First-principles data

At the DFT (r2SCAN) level, CaAgZn [Pnma] shows a modulus of elasticity in shear of 17 GPa and a tensile modulus of 46 GPa.
According to DFT (r2SCAN), Sc3PdCu8 [P3m1] has a modulus of elasticity in shear of 50 GPa and a tensile modulus of 134 GPa.
At the r2SCAN+rVV10 level, ZnTa2O6 [Imm2] shows a modulus of elasticity in shear of 83 GPa and a tensile modulus of 218 GPa.
At the r2SCAN+rVV10 level, RbPSe3 [P3121] shows a modulus of elasticity in shear of 8 GPa and a tensile modulus of 20 GPa.